Compound	Symmetry	Theory	Remark	Mean electron effective mass [electron masses]
NaTlFe2Te4	C2	r2SCAN	doubtful: it relaxed to a cell whose proportions differ from the given one's by over 8%	0.96
Na2HOBr	No. 11	r²SCAN+D4	-	0.38
YIn4P5	I-4m2	optB86b-vdW	-	0.09
Tl2HfZrS4Cl2	No. 6	r²SCAN+SOC	doubtful	0.95
YSc3In2N6	No. 156	r²SCAN-L	-	0.40
KTlBa2Br6	No. 146	r2SCAN	-	1.24
AgCuGa2S2Te2	No. 5	HSE06	-	0.15
Cs2YScS4	No. 164	r2SCAN	-	0.62